Within WC, AgPdSrMg in R3m (remark: doubtful: it includes the strain energy of another functional's geometry) is found to have an E_form of -0.5 eV/atom.
Within HSE06, Ga4Li5 in P-3m1 (remark: doubtful: it includes the strain energy of another functional's geometry) is found to have an E_form of -0.4 eV/atom.
NbNi2 in Fd-3m was studied in LDA, where its E_form equals -0.2 eV/atom.
Cu2Mg3 in P-3m1 was studied in LDA (remark: doubtful: it includes the strain energy of another functional's geometry), where its E_form equals 0.0 eV/atom.
Li2Rb2SSe in P4mm was studied in PET-MAD-S 1.6 (machine-learned potential), where its E_form equals -1.4 eV/atom.
Cd3HgTe4 in I-42m was studied in r2SCAN, where its E_form equals -0.5 eV/atom.
Within PBEsol, ZnCuZrMg in F-43m is found to have an E_form of -0.2 eV/atom.
Within HSE06, SnGe2SiSe8 in P-4 is found to have an E_form of -0.4 eV/atom.
Within HSE06, InTiHf in P4/nmm is found to have an E_form of 0.0 eV/atom.
Within HSE06, AgBaGe in P-6m2 (remark: doubtful: it includes the strain energy of another functional's geometry) is found to have an E_form of -0.4 eV/atom.
AlGa3NAs3 in Amm2 was studied in HSE06, where its E_form equals -0.3 eV/atom.
Within r²SCAN+D3(BJ)-ATM, BeBaSiO4 in Cm (remark: doubtful: it includes the strain energy of another functional's geometry) is found to have an E_form of -3.2 eV/atom.